| formula | functional | remark | result |
|---|---|---|---|
| H2O2(a) → 2 OH(a) over Ir(111) | harmonic transition-state theory on rev-vdW-DF2 | this method missed its lab check on barriers | log10 of the forward rate constant in s⁻¹ (200 °C) 12.1; log10 of the forward rate constant in s⁻¹ (300 °C) 12.3; log10 of the forward rate constant in s⁻¹ (400 °C) 12.4; log10 of the backward rate constant in s⁻¹ (300 °C, per site at unit coverages) -7.3; log10 of the reaction probability per collision from the gas (300 °C) 0.0 |
| conversion of adsorbed N2H4 and adsorbed chlorine into adsorbed NH2NH and adsorbed HCl on Mo(111) | harmonic transition-state theory on optB88-vdW//rev-vdW-DF2 | the same calculation in rev-vdW-DF2 missed its lab check on barriers; freeing the products takes more than this barrier; a reactant or product has no intact minimum | log10 of the forward rate constant in s⁻¹ (200 °C, per site at unit coverages) 0.4; log10 of the forward rate constant in s⁻¹ (300 °C, per site at unit coverages) 2.6; log10 of the forward rate constant in s⁻¹ (400 °C, per site at unit coverages) 4.3 |